the Bethe-Salpeter equation for an X-ray absorption spectrum (on r²SCAN's bands) predicts that difluorochloronium hexafluoroarsenate ((ClF2)(AsF6)) [C2/c, #15] has a BSE absorption cross-section at the first Cl K-edge peak of 1.12 Mb. the Bethe-Salpeter equation for an X-ray absorption spectrum (on r²SCAN's bands) gives (ClO2)PF6 [C2/c] a BSE absorption cross-section at the first Cl K-edge peak of 0.47 Mb.